| Crystal | Space group | Theory | Result |
|---|---|---|---|
| FrCeZnSe3 | Cmcm, orthorhombic | r2SCAN+rVV10 shifted to the HSE06 gap | refractive index at 589 nm (along a) 2.21; refractive index at 589 nm (along b) 2.11; refractive index at 589 nm (along c) 2.21 |
| Ba3Bi2O6 | I4/mmm, tetragonal | DFT (r2SCAN) | field gradient Vzz (Bi) -49.8 ×10²¹ V/m²; field gradient's asymmetry (Bi) 0.00; quadrupole coupling size (Bi) 508 MHz; highest NQR line (Bi) 84.7 MHz |
| Ho5Re2O12 | C2/m, monoclinic | DFT (r2SCAN) | bulk over shear modulus 2.22; longitudinal sound speed 5.62 km/s; transverse sound speed 2.98 km/s; mean sound speed 3.33 km/s; Debye temperature 424 K; minimum lattice thermal conductivity 1.2 W/(m K) |
| Zn(NO3)2 | Pa-3, cubic | DFT (r2SCAN) | elastic constant (C11) 57.8 GPa; elastic constant (C12) 45.5 GPa; elastic constant (C44) 22.7 GPa |
| HfNbAl | Imma, orthorhombic | DFT (r2SCAN) | field gradient Vzz (Hf) -9.39 ×10²¹ V/m²; field gradient's asymmetry (Hf) 0.23; quadrupole coupling size (Hf) 765 MHz; highest NQR line (Hf) 163 MHz; field gradient Vzz (Nb) 12.3 ×10²¹ V/m²; field gradient's asymmetry (Nb) 0.09 |
| Mg2VCo5B2 | P4/mbm, tetragonal | DFT (r2SCAN) | volume 10.5 Å³/atom |
| RbTlSiS3 | C2/m, monoclinic | r2SCAN+rVV10 | elastic constant (C46) 1.2 GPa |
| La3FeBi | P63/mmc | r2SCAN+rVV10 | mean Bader charge (La) 0.95 e; mean Bader charge (Fe) -1.19 e; mean Bader charge (Bi) -1.65 e |